DFT results

compound  symmetry  functional  result  experiment
As3Ca2Mg2  C2/m  r2SCAN shifted to the HSE06 gap  long-wavelength refractive index 2.92; optical dielectric constant 8.53; RI at 589 nm 3.44; long-wavelength Δn 0.259; birefringence at a wavelength of 589 nm 0.609; direct-transition absorption onset at α = 1 × 10⁴ cm⁻¹ 1.61 eV  -
Na3P3O9·6H2O  P-1  r2SCAN+rVV10 shifted to the HSE06 gap  long-wavelength refractive index 1.47; optical dielectric constant 2.15; RI at 589 nm 1.47; long-wavelength Δn 0.017; birefringence at a wavelength of 589 nm 0.017; ν_d 85  NaH2PO4(H2O) (Pna21): refractive index = 1.456; NaPO3(H2O)2 (triclinic): size of the birefringence = 0.009 (at 589 nm)
Cu2O7S2  C2/c  r2SCAN shifted to the HSE06 gap  long-wavelength refractive index 1.71; optical dielectric constant 2.92; RI at 589 nm 1.73; long-wavelength Δn 0.017; birefringence at a wavelength of 589 nm 0.023; ν_d 37  -
CaAl2Si2-type As2BaCd2  P-3m1  r2SCAN+rVV10 shifted to the HSE06 gap  long-wavelength refractive index 3.37; optical dielectric constant 11.3; RI at 589 nm 4.00; long-wavelength Δn 0.142; birefringence at a wavelength of 589 nm 0.108; direct-transition absorption onset at α = 1 × 10⁴ cm⁻¹ 1.04 eV  -
Ga(OH)3  R-3  r2SCAN shifted to the HSE06 gap  long-wavelength refractive index 1.68; optical dielectric constant 2.83; RI at 589 nm 1.70; long-wavelength Δn 0.001; birefringence at a wavelength of 589 nm 0.001; ν_d 69  Ga(OH)3 (söhngeite): refractive index = 1.736 (at 589 nm)
I6Na3Pu  C2  r2SCAN+rVV10 shifted to the HSE06 gap  long-wavelength refractive index 1.85; optical dielectric constant 3.40; RI at 589 nm 1.89; long-wavelength Δn 0.006; birefringence at a wavelength of 589 nm 0.007; ν_d 28  -
BaHgI2O2Pb  Cm  r2SCAN+rVV10 shifted to the HSE06 gap  long-wavelength refractive index 2.25; optical dielectric constant 5.06; RI at 589 nm 2.36; long-wavelength Δn 0.095; birefringence at a wavelength of 589 nm 0.107; ν_d 15  -
Cd2GeS4  I-42m  r2SCAN+rVV10 shifted to the HSE06 gap  long-wavelength refractive index 2.28; optical dielectric constant 5.20; RI at 589 nm 2.39; long-wavelength Δn 0.066; birefringence at a wavelength of 589 nm 0.068; ν_d 15  -
Bi4Mn3ScO12  C2  r2SCAN+U shifted to the HSE06 gap  long-wavelength refractive index 2.45; optical dielectric constant 6.01; RI at 589 nm 2.69; long-wavelength Δn 0.087; birefringence at a wavelength of 589 nm 0.140; direct-transition absorption onset at α = 1 × 10⁴ cm⁻¹ 2.37 eV  -
Mg2O6SbSc  R3  r2SCAN shifted to the HSE06 gap  long-wavelength refractive index 1.86; optical dielectric constant 3.46; RI at 589 nm 1.89; long-wavelength Δn 0.024; birefringence at a wavelength of 589 nm 0.025; ν_d 44  -
BaCoEr2O5  Immm  r2SCAN+U shifted to the HSE06 gap  long-wavelength refractive index 2.03; optical dielectric constant 4.10; RI at 589 nm 2.07; long-wavelength Δn 0.021; birefringence at a wavelength of 589 nm 0.026; ν_d 35  -
Ca2PbS4Sn  P2/m  r2SCAN shifted to the HSE06 gap  long-wavelength refractive index 2.72; optical dielectric constant 7.37; RI at 589 nm 2.98; long-wavelength Δn 0.032; birefringence at a wavelength of 589 nm 0.065; direct-transition absorption onset at α = 1 × 10⁴ cm⁻¹ 2.55 eV  -
Ho2SiAt2  R-3m  r2SCAN+rVV10 shifted to the HSE06 gap  long-wavelength refractive index 3.53; optical dielectric constant 12.5; RI at 589 nm 2.35; long-wavelength Δn 0.892; birefringence at a wavelength of 589 nm 1.472; direct-transition absorption onset at α = 1 × 10⁴ cm⁻¹ 0.87 eV  -
Co2F6Fe  C2/m  r2SCAN+U shifted to the HSE06 gap  long-wavelength refractive index 1.56; optical dielectric constant 2.44; RI at 589 nm 1.57; long-wavelength Δn 0.037; birefringence at a wavelength of 589 nm 0.039; ν_d 57  -
Be3Cd4O12Si3Te  P-43n  r2SCAN shifted to the HSE06 gap  long-wavelength refractive index 1.83; optical dielectric constant 3.34; RI at 589 nm 1.87; ν_d 28; direct-transition absorption onset at α = 1 × 10⁴ cm⁻¹ 4.28 eV; calculated onset–gap separation (E_onset − E_gap) 0.03 eV  -
NiO6RhRu  P-31c  r2SCAN+U shifted to the HSE06 gap  long-wavelength refractive index 4.44; optical dielectric constant 19.7; RI at 589 nm 2.30; long-wavelength Δn 0.810; birefringence at a wavelength of 589 nm 0.268; direct-transition absorption onset at α = 1 × 10⁴ cm⁻¹ 0.91 eV  -
CsMnTe3Y  Cmcm  r2SCAN+rVV10 shifted to the HSE06 gap  long-wavelength refractive index 2.49; optical dielectric constant 6.21; RI at 589 nm 2.81; long-wavelength Δn 0.212; birefringence at a wavelength of 589 nm 0.411; direct-transition absorption onset at α = 1 × 10⁴ cm⁻¹ 2.44 eV  -
CsF6NpRb  P-31c  r2SCAN shifted to the HSE06 gap  long-wavelength refractive index 1.41; optical dielectric constant 1.99; RI at 589 nm 1.42; long-wavelength Δn 0.017; birefringence at a wavelength of 589 nm 0.017; ν_d 81  -
Ca4O6Pd  R-3c  r2SCAN shifted to the HSE06 gap  long-wavelength refractive index 2.12; optical dielectric constant 4.51; RI at 589 nm 2.21; long-wavelength Δn 0.035; birefringence at a wavelength of 589 nm 0.040; ν_d 17  -
Cu2MnCl6  P21/c  r2SCAN+U shifted to the HSE06 gap  long-wavelength refractive index 2.19; optical dielectric constant 4.79; RI at 589 nm 2.00; long-wavelength Δn 0.469; birefringence at a wavelength of 589 nm 0.789; direct-transition absorption onset at α = 1 × 10⁴ cm⁻¹ 1.63 eV  -
zinc-blende GeSi  F-43m  r2SCAN shifted to the HSE06 gap  long-wavelength refractive index 3.46; optical dielectric constant 12.0; RI at 589 nm 4.00; direct-transition absorption onset at α = 1 × 10⁴ cm⁻¹ 2.62 eV; calculated onset–gap separation (E_onset − E_gap) 1.53 eV; direct-transition absorption onset at α = 10 × 10⁴ cm⁻¹ 2.87 eV  -
TlHg3As2Cl3  Pbcm  r2SCAN+rVV10 shifted to the HSE06 gap  long-wavelength refractive index 2.64; optical dielectric constant 6.98; RI at 589 nm 2.99; long-wavelength Δn 0.020; birefringence at a wavelength of 589 nm 0.102; direct-transition absorption onset at α = 1 × 10⁴ cm⁻¹ 2.25 eV  -
cubic perovskite F3PbRb  Pm-3m  r2SCAN shifted to the HSE06 gap  long-wavelength refractive index 1.65; optical dielectric constant 2.73; RI at 589 nm 1.69; ν_d 22; direct-transition absorption onset at α = 1 × 10⁴ cm⁻¹ 3.96 eV; calculated onset–gap separation (E_onset − E_gap) 0.02 eV  -
C3H7N3O4S  P21/c  r2SCAN+rVV10 shifted to the HSE06 gap  long-wavelength refractive index 1.62; optical dielectric constant 2.63; RI at 589 nm 1.64; long-wavelength Δn 0.094; birefringence at a wavelength of 589 nm 0.099; ν_d 58  -
F5Na4O2  C2/m  r2SCAN shifted to the HSE06 gap  long-wavelength refractive index 1.71; optical dielectric constant 2.92; RI at 589 nm 1.93; long-wavelength Δn 0.336; birefringence at a wavelength of 589 nm 0.404; direct-transition absorption onset at α = 1 × 10⁴ cm⁻¹ 2.30 eV  -
BaNa2O7Ta2  I4/mmm  r2SCAN shifted to the HSE06 gap  long-wavelength refractive index 1.96; optical dielectric constant 3.86; RI at 589 nm 2.01; long-wavelength Δn 0.041; birefringence at a wavelength of 589 nm 0.041; ν_d 31  -
C10H10BiN11  Cmc21  r2SCAN+rVV10 shifted to the HSE06 gap  long-wavelength refractive index 1.91; optical dielectric constant 3.66; RI at 589 nm 1.98; long-wavelength Δn 0.250; birefringence at a wavelength of 589 nm 0.283; ν_d 19  -
K3Se4U  P2/c  r2SCAN+rVV10 shifted to the HSE06 gap  long-wavelength refractive index 2.24; optical dielectric constant 5.01; RI at 589 nm 2.51; long-wavelength Δn 0.159; birefringence at a wavelength of 589 nm 0.293; direct-transition absorption onset at α = 1 × 10⁴ cm⁻¹ 2.36 eV  -
Br4RbTlZn  P21/m  r2SCAN+rVV10 shifted to the HSE06 gap  long-wavelength refractive index 1.89; optical dielectric constant 3.57; RI at 589 nm 1.94; long-wavelength Δn 0.044; birefringence at a wavelength of 589 nm 0.050; ν_d 25  -
Cl6RuTlZn  P312  r2SCAN+rVV10 shifted to the HSE06 gap  long-wavelength refractive index 2.02; optical dielectric constant 4.07; RI at 589 nm 2.24; long-wavelength Δn 0.060; birefringence at a wavelength of 589 nm 0.284; direct-transition absorption onset at α = 1 × 10⁴ cm⁻¹ 1.89 eV  -
F5GeLi  C2/c  r2SCAN shifted to the HSE06 gap  long-wavelength refractive index 1.39; optical dielectric constant 1.92; RI at 589 nm 1.39; long-wavelength Δn 0.009; birefringence at a wavelength of 589 nm 0.009; ν_d 100  -
CaCl4KRb  I4mm  r2SCAN+rVV10 shifted to the HSE06 gap  long-wavelength refractive index 1.58; optical dielectric constant 2.49; RI at 589 nm 1.60; long-wavelength Δn 0.005; birefringence at a wavelength of 589 nm 0.005; ν_d 46  -